Computed values

Crystal & Space group & System & Method & Remark & Workfunction [eV] & measured \\
\hline
HfWNi4 & - & (100) film, about 8 Å thick ({001} on the underlying tetragonal axes), with Co for the outermost Ni & LDA & doubtful & 4.28 & - \\
Ti2HgSn & Pmmm & (110) surface, 9.7 Å film & LDA & - & 4.50 & - \\
CuC2N2S2 & - & Li substituting for Cu in a sheet, 1 in 5 & RPBE & - & 5.69 & - \\
GeSe$_2$ & P$\bar{3}$m1 & isolated sheet, 1 layer & GGA-PBE & doubtful & 5.59 & - \\
fcc La (001) & - & 10.3 Å film & GGA-PBEsol & - & 2.79 & La (P63/mmc): work function = 3.3 eV (value at 0 K) \\
Zr$_2$HfCN$_2$ (10$\bar{1}$0) & P$\bar{3}$m1 & 11.2 Å film & GGA-PBE & - & 3.52 & - \\
CuAl (110) & P4/mmm & 7.9 Å film & r²SCAN & - & 4.60 & - \\
CuPt-ordered In$_{0.5}$Ga$_{0.5}$Sb (11$\bar{2}$0) & - & 6.6 Å film & LDA & - & 4.83 & - \\
Zr & Fm-3m & (001) surface, 4.5 Å film & GGA-PBE & - & 3.99 & Zr (P63/mmc): work function = 4 eV \\
BiGaRu$_2$ (001) & P2$_1$ & 10.1 Å film & r²SCAN & - & 4.27 & - \\
HgGeSb$_2$ (11$\bar{2}$0) & R3m & 9.0 Å film & LDA & doubtful & 4.58 & - \\
LaMn2Si2 & I4/mmm & (101) surface, 11.3 Å film & GGA-PBE & - & 4.55 & - \\
TaN & - & (10$\bar{1}$0) thin film, about 8 Å thick, with V for the outermost Ta & GGA-PBEsol & - & 3.87 & - \\
ordered CoGe$_{0.5}$Si$_{0.5}$ (001) & P2$_1$ & 9.0 Å film & r²SCAN & - & 4.57 & - \\
SnAg$_3$ (100) & Pmmn & 7.2 Å film & GGA-PBEsol & - & 4.51 & - \\
Ag & Fm-3m & (001) surface, 10.4 Å film & GGA-PBE & - & 4.21 & work function = 4.64 eV (fcc, single crystal, (001) face) \\